DFT results

When an O atom (bonded to 2 In and 1 Ga; to 2 In and 2 Ga without the defect; 3.73 Å from the defect) at an O vacancy holding two H (charge +2; as one H on metal and a hydroxyl; the missing O was bonded to 2 In, 1 Ga and 1 Zn; nearest metals In at 2.0 Å, Zn at 2.1 Å, Ga at 2.3 Å, In at 2.8 Å and Zn at 3.2 Å) in a-InGaZnO4 is calculated with HSE06 on r²SCAN geometries (remark: such values missed their lab check; a learned potential made the glass), the ¹⁷O quadrupolar coupling constant C_Q is 3.21 MHz.